HSE06 on r²SCAN geometries run on amorphous Ga-Zn oxide (Ga:Zn = 2:1), Ga atom (bonded to 4 O; 3.90 Å from the defect) at interstitial H (charge +1; as a hydroxyl; nearest metals Ga at 2.4 Å, Zn at 2.5 Å, Zn at 2.6 Å, Ga at 2.8 Å and Ga at 3.1 Å) (remark: such values missed their lab check; a learned potential made the glass) finished: ⁷¹Ga quadrupole coupling C_Q (eQV_zz/h) = -12.7 MHz
HSE06 on r²SCAN geometries run on am-Ga₂O₃, Ga atom (bonded to 5 O; 2.92 Å from the defect) at interstitial H (charge -1; as a hydroxyl; nearest metals Ga at 2.5 Å, Ga at 2.6 Å, Ga at 2.9 Å, Ga at 3.2 Å and Ga at 3.2 Å) (remark: such values missed their lab check; a learned potential made the glass; it may ionize in a larger cell; metals trap two of the electrons) finished: ⁷¹Ga quadrupole coupling C_Q (eQV_zz/h) = 27.2 MHz
r²SCAN with semicore states run on amorphous In-Ga-Zn-O (In:Ga:Zn = 2:3:1), Ga atom (bonded to 5 O at 1.86 to 2.02 Å), quenched sample no. 4, free of defects (remark: such values missed their lab check; a learned potential made the glass) finished: ⁷¹Ga quadrupole coupling C_Q (eQV_zz/h) = 9.3 MHz
LAK on r²SCAN geometries run on non-crystalline In-Ga oxide of metal composition In:Ga = 1:2, Ga atom (bonded to 5 O at 1.86 to 2.05 Å), quenched sample no. 5, free of defects (remark: such values missed their lab check; a learned potential made the glass) finished: ⁷¹Ga quadrupole coupling C_Q (eQV_zz/h) = -20.0 MHz
r2SCAN run on amorphous In-Ga-Zn-O (In:Ga:Zn = 1:4:1), Ga atom (bonded to 4 O; 3.94 Å from the defect) at an O vacancy (charge 0; the missing O was bonded to 1 Ga and 2 Zn; nearest metals Zn at 1.5 Å, Ga at 1.7 Å, Zn at 1.9 Å, Ga at 3.2 Å and In at 3.6 Å) (remark: such values missed their lab check; a learned potential made the glass; includes a lasting rearrangement of the glass) finished: ⁷¹Ga quadrupole coupling C_Q (eQV_zz/h) = 17.5 MHz, EFG asymmetry parameter η = 0.16
LAK on r²SCAN geometries run on non-crystalline In-Ga oxide of metal composition In:Ga = 1:5, Ga atom (with a share of the trapped electrons; neighbours O at 1.86, 1.90 and 1.96 Å; nearest metal Ga at 2.62 Å; 1.41 Å from the defect) at an O vacancy (charge 0; the missing O was bonded to 1 In and 2 Ga; nearest metals Ga at 1.3 Å, Ga at 1.4 Å, In at 2.6 Å, Ga at 3.3 Å and In at 3.7 Å) (remark: such values missed their lab check; a learned potential made the glass) finished: ⁷¹Ga quadrupole coupling C_Q (eQV_zz/h) = -24.8 MHz, EFG asymmetry parameter η = 0.52
HSE06 on r²SCAN geometries run on non-crystalline Ga-Zn oxide of metal composition Ga:Zn = 5:1, Ga atom (bonded to 6 O; 3.33 Å from the defect) at an O vacancy holding two H (charge 0; as two H on metals; the missing O was bonded to 3 Ga; nearest metals Ga at 1.7 Å, Ga at 1.9 Å, Ga at 2.0 Å, Ga at 3.2 Å and Zn at 3.2 Å) (remark: such values missed their lab check; a learned potential made the glass; includes a lasting rearrangement of the glass) finished: ⁷¹Ga quadrupole coupling C_Q (eQV_zz/h) = 22.7 MHz
HSE06 on r²SCAN geometries run on amorphous In-Ga-Zn-O (In:Ga:Zn = 3:2:1), Ga atom (bonded to 4 O; 3.39 Å from the defect) at an O vacancy (charge 0; the missing O was bonded to 1 Ga and 3 Zn; nearest metals Zn at 1.6 Å, Ga at 1.7 Å, Zn at 2.3 Å, Zn at 2.5 Å and In at 3.2 Å) (remark: such values missed their lab check; a learned potential made the glass) finished: ⁷¹Ga quadrupole coupling C_Q (eQV_zz/h) = 20.5 MHz